{"formula": "Mo1 Nb1 Ta1 Ti1", "sg": "Imm2", "xc": "DFT-r2SCAN", "colour CIELAB (L*)": 78, "colour CIELAB (a*)": 2, "colour CIELAB (b*)": 2, "colour CIELAB (C*)": 3}
{"formula": "Al2 Ga1 La1 Zn1", "sg": "I4̄m2", "xc": "DFT-r2SCAN", "colour CIELAB (L*)": 82, "colour CIELAB (a*)": 2, "colour CIELAB (b*)": -3, "colour CIELAB (C*)": 3}
{"formula": "Pt6 Zn1 Zr1", "sg": "P4/mmm", "xc": "DFT-r2SCAN", "colour CIELAB (L*)": 80, "colour CIELAB (a*)": 3, "colour CIELAB (b*)": -5, "colour CIELAB (C*)": 5}
{"formula": "Al3 Pd2 Rh1 Zr3", "sg": "P6̄2m", "xc": "DFT-r2SCAN", "colour CIELAB (L*)": 79, "colour CIELAB (a*)": 0.00, "colour CIELAB (b*)": 4, "colour CIELAB (C*)": 4}
{"formula": "RhIrP6", "sg": "C2/m", "xc": "DFT-r2SCAN", "colour CIELAB (L*)": 70, "colour CIELAB (a*)": -1, "colour CIELAB (b*)": -4, "colour CIELAB (C*)": 4}
{"formula": "Ce1 N1 Sb1", "sg": "P4/nmm", "xc": "DFT-r2SCAN", "colour CIELAB (L*)": 78, "colour CIELAB (a*)": -6, "colour CIELAB (b*)": 8, "colour CIELAB (C*)": 10}
{"formula": "As2 Ba1 Ni2", "sg": "C2/c", "xc": "DFT-r2SCAN", "colour CIELAB (L*)": 71, "colour CIELAB (a*)": 6, "colour CIELAB (b*)": 12, "colour CIELAB (C*)": 14}
{"formula": "Cu5 Ge1 Pd6", "sg": "Cmmm", "xc": "DFT-r2SCAN", "colour CIELAB (L*)": 82, "colour CIELAB (a*)": 1, "colour CIELAB (b*)": 7, "colour CIELAB (C*)": 7}
{"formula": "In1 Ni2 P1", "sg": "Pmmn", "xc": "DFT-r2SCAN", "colour CIELAB (L*)": 79, "colour CIELAB (a*)": -2, "colour CIELAB (b*)": 5, "colour CIELAB (C*)": 5}
{"formula": "Au8 La1 Zn4", "sg": "I4/mmm", "xc": "DFT-r2SCAN", "colour CIELAB (L*)": 88, "colour CIELAB (a*)": 1, "colour CIELAB (b*)": 8, "colour CIELAB (C*)": 8}
{"formula": "Ca3 P3 Rh2", "sg": "Cmcm", "xc": "DFT-r2SCAN", "colour CIELAB (L*)": 67, "colour CIELAB (a*)": 4, "colour CIELAB (b*)": 3, "colour CIELAB (C*)": 5}
{"formula": "SrFeAl9", "sg": "P63/mmc", "xc": "DFT-r2SCAN", "colour CIELAB (L*)": 83, "colour CIELAB (a*)": 2, "colour CIELAB (b*)": -3, "colour CIELAB (C*)": 3}
{"formula": "ordered Hf₀.₅Zr₁.₅SnN", "sg": "P3m1", "xc": "DFT-r2SCAN", "colour CIELAB (L*)": 78, "colour CIELAB (a*)": -1, "colour CIELAB (b*)": -3, "colour CIELAB (C*)": 3}
{"formula": "Mn3 Pt1", "sg": "I4/mmm", "xc": "DFT-r2SCAN", "colour CIELAB (L*)": 75, "colour CIELAB (a*)": -1, "colour CIELAB (b*)": 0.00, "colour CIELAB (C*)": 1}
{"formula": "ScMg3Pt12", "sg": "P4/mmm", "xc": "DFT-r2SCAN", "colour CIELAB (L*)": 83, "colour CIELAB (a*)": -7, "colour CIELAB (b*)": -4, "colour CIELAB (C*)": 8}
{"formula": "Ca1 Ga2 Zn3", "sg": "C2/m", "xc": "DFT-r2SCAN", "colour CIELAB (L*)": 81, "colour CIELAB (a*)": 1, "colour CIELAB (b*)": -1, "colour CIELAB (C*)": 1}